DFT results

We ran r²SCAN on HSE06 geometries on the C–S complex (C_Si–S_C) in 4H-SiC (4H polytype, charge +1, spin 1/2, on the hexagonal site of C and the quasi-cubic site of Si, about Cs symmetry, nucleus: Si with 4 C at 1.87 to 1.90 Å, 2.63 Å from the atom with the most spin) (remark: the isotropic part lacks core polarization) and found that its isotropic part of the ²⁹Si hyperfine tensor is -37.1 MHz and its anisotropic ²⁹Si hyperfine constant b (A∥ = a + 2b) is -2.28 MHz. When a Hg substitutional on Si in β-Si3N4 (charge -3, spin 1/2, about Cs symmetry, nucleus: Si with 4 N at 1.65 to 1.77 Å, 2.9 Å from the atom with the most spin, mean of 2 alike) is calculated with DD-PBE0 on HSE06 geometries (remark: this charge is never the stable one; the isotropic part lacks core polarization), the isotropic part of the ²⁹Si hyperfine tensor is 4.65 MHz and the anisotropic ²⁹Si hyperfine constant b (A∥ = a + 2b) is -0.51 MHz. We ran PBEsol on HSE06 geometries on the Ga–S complex (Ga_Si–S_Si) in diamond cubic Si [#227] (charge 0, spin 1/2, about C3v symmetry, nucleus: Si with 4 Si at 2.35 to 2.36 Å, 3.86 Å from the atom with the most spin, mean of 3 alike) (remark: probably depends on the cell's size; the isotropic part lacks core polarization) and found that its isotropic part of the ²⁹Si hyperfine tensor is -8.40 MHz and its anisotropic ²⁹Si hyperfine constant b (A∥ = a + 2b) is -0.56 MHz. We ran PBEsol on HSE06 geometries on the P–O complex (P_Ge–O_i) in zinc-blende SiGe (an ordered alloy, charge 0, spin 1/2, about Cs symmetry, nucleus: Si with 1 P at 2.31 Å and 3 Ge at 2.39 to 2.41 Å, 2.31 Å from the atom with the most spin) (remark: this charge is never the stable one; probably depends on the cell's size; sensitive to the k-mesh; the isotropic part lacks core polarization) and found that its isotropic part of the ²⁹Si hyperfine tensor is -17.8 MHz and its anisotropic ²⁹Si hyperfine constant b (A∥ = a + 2b) is -2.50 MHz.